scalar-relativistic CCSD(T) run on an isolated pair of neutral Y and In atoms, lowest electronic state found, classical scattering by the repulsive part of the potential, by centre-of-mass energy (remark: not checked against measurements; less sure, as one determinant describes the pair poorly) finished: momentum-transfer cross section (at 100 eV) = 5.29 Å², momentum-transfer cross section (at 300 eV) = 3.26 Å², momentum-transfer cross section (at 1000 eV) = 1.83 Å², momentum-transfer cross section (at 3000 eV) = 0.969 Å²
harmonic transition-state theory on rev-vdW-DF2 run on ligand dissociation AlH(N(CH₃)₃)* → AlH* + N(CH₃)₃* on the Al/Co-terminated (110) facet of CoAl (remark: this method missed its lab check on barriers; further bonds break past the saddle) finished: log10 of the forward rate constant in s⁻¹ (200 °C) = 2.3, log10 of the forward rate constant in s⁻¹ (300 °C) = 4.4, log10 of the forward rate constant in s⁻¹ (400 °C) = 6.0, log10 of the backward rate constant in s⁻¹ (300 °C, per site at unit coverages) = 8.9
collision theory for hard spheres 5 Å across run on the gas-phase insertion YCl3 + SiH2 → Y(SiH2Cl)Cl2 (remark: not checked against measurements; no saddle was found, and the real rate may be far lower; may be far slower at low pressure) finished: log10 of an upper bound on the rate constant in cm³ molecule⁻¹ s⁻¹ (100 °C, high-pressure limit) = -9.4, log10 of an upper bound on the rate constant in cm³ molecule⁻¹ s⁻¹ (200 °C, high-pressure limit) = -9.3, log10 of an upper bound on the rate constant in cm³ molecule⁻¹ s⁻¹ (300 °C, high-pressure limit) = -9.3, log10 of an upper bound on the rate constant in cm³ molecule⁻¹ s⁻¹ (400 °C, high-pressure limit) = -9.2
PBEsol run on single Mo adatom on the Cu(111) surface alloy with 25 at.% W in the outermost layer (remark: the same calculation in r2SCAN+rVV10 missed its lab check on metal adatoms; the adatom is metastable, as it's lower once it enters or rearranges the surface; functionals disagree on its spin; the added element's arrangement is assumed) finished: adsorption energy from the free atom (negative if bound) = -5.059 eV
RPBE//rev-vdW-DF2 run on the reaction CF3C(O)2CHC(CF3)O* → hfac* + O* on Ir(111), hfac: hexafluoroacetylacetonate finished: activation barrier from the adsorbed reactant = 0.98 eV
ωB97M-V/C-PCM//B3LYP-D4 run on H₃PO₄-mediated Si–N bond scission in the SiCN model cluster Si(CH₃)(NH₂)₂-NHSiH₃ in water, 3 extra explicit H2O, [etchant] = 1 M, associative alternative to the lowest pathway found (remark: this method missed its lab check; ωB97M-V's Si-N barriers are far below those from measured etch rates) finished: Gibbs energy barrier at 25 °C (largest rise from the reactants or any minimum reached first) = 74.4 kJ/mol
HISS run on interstitial F in amorphous In-Ga-Zn oxide (In:Ga:Zn = 2:1:2), at a site where it rests at charge -1 as a fluoride ion, with F bonded to Zn at 2.06 Å, Zn at 2.09 Å, In at 2.37 Å, Fermi level at the conduction band minimum, against ½F2 (remark: a learned potential made the glass; not checked against measurements; one site in one model) finished: formation energy (charge -1) = -3.38 eV
rev-vdW-DF2 on r²SCAN+rVV10 geometries run on one W adatom on free-standing monolayer 1H-MoS₂ with one Mo replaced by Re (remark: the same calculation in r2SCAN+rVV10 missed its lab check) finished: energy relative to the free atom (at the transition state for passing through) = -2.52 eV, energy relative to an adatom on the pristine sheet (at the transition state for passing through) = -0.38 eV
r²SCAN+rVV10 run on a shorted capacitor of wurtzite GaN (0001) between RuAl(110) electrodes, 8 cation planes thick, CsCl-type RuAl strained to fit the film, abrupt single-domain model, planes counted from the interface that the polarization points away from (remark: not checked against measurements; the electrode is strained by up to 7.6%) finished: out-of-plane polar cation-anion offset in cation plane 1 = 0.66 Å, out-of-plane polar cation-anion offset in cation plane 2 = 0.64 Å, out-of-plane polar cation-anion offset in cation plane 3 = 0.64 Å, out-of-plane polar cation-anion offset in cation plane 4 = 0.64 Å, out-of-plane polar cation-anion offset in cation plane 5 = 0.64 Å, out-of-plane polar cation-anion offset in cation plane 6 = 0.64 Å
HSE06 run on SiO₂ on unstrained Si₀.₇₅Ge₀.₂₅(001), O atom (bonded to 2 Si at 1.62 Å with an angle of 142°; 5.5 Å into the amorphous SiO2 from the interface) in a stack (remark: one small model of the interface; the alloy is an ordered stand-in) finished: intrinsic-atomic-orbital (IAO) charge of O (ground state) = -0.91 e
optB88-vdW//rev-vdW-DF2 run on RuCl₂(CO)₂* dissociation into RuCl₂(CO)* and CO* on I-precovered Ru(0001) (4.9 I/nm²), A = 1.02 nm² (remark: this method puts whole depositions too far uphill) finished: reaction energy (each species adsorbed separately) = -1.11 eV
PBEsol run on δ-tantalum mononitride [Fm3̄m, no. 225] (remark: not checked against measurements; the lattice has imaginary phonons at 295 K in one or more functionals) finished: ballistic conductance per area (across the (001) plane) = 1.49 ×10¹⁵ S/m², ballistic conductance per area (across the (110) plane) = 1.66 ×10¹⁵ S/m², ballistic conductance per area (across the (111) plane) = 1.70 ×10¹⁵ S/m², ballistic conductance per area (mean over all planes) = 1.64 ×10¹⁵ S/m²
rev-vdW-DF2 run on the reaction Al(CH2CHCH2)(C2H5)2* → Al(CH2CHCH2)(C2H5)* + C2H5* on Al/Ir-terminated IrAl(110) (remark: this method missed its lab check) finished: activation barrier from the adsorbed reactant = 0.09 eV, energy of the transition state relative to the gas-phase reactant = -2.85 eV
r2SCAN run on Ru(hcp)(0001) / a-W₂N, about 10 Å, melt-quenched / Ru(hcp)(0001), lowest-energy structure of 3 small-cell samples, stack written from bottom to top, close-packed directions parallel (remark: this method missed its lab check; a learned potential made the glass; it has moments that may be an artifact) finished: rigid work of separation (at the weakest rigid cut) = 5.01 J/m², relaxed work of separation (at the weakest rigid cut) = 4.44 J/m², rigid work of separation (between the lower Ru and the W2N) = 5.01 J/m², rigid work of separation (between the W2N and the upper Ru) = 5.55 J/m²
r²SCAN-D4//ωB97X-D3(BJ) run on gas-phase DEA reaction ScCl₃ + e⁻ → ScCl₂⁻ + Cl (remark: not checked against measurements) finished: thermochemical threshold energy at 0 K = 3.84 eV
a collision-limit estimate on ωB97M(2)//PBE0-D3(BJ) run on gas-phase reaction MoO2Cl2(PMe3) → MoO2Cl2 + PMe3 (remark: not checked against measurements) finished: log10 of an upper bound on the high-pressure rate constant in s⁻¹ (200 °C) = 7.5, log10 of an upper bound on the high-pressure rate constant in s⁻¹ (300 °C) = 9.4, log10 of an upper bound on the high-pressure rate constant in s⁻¹ (400 °C) = 10.7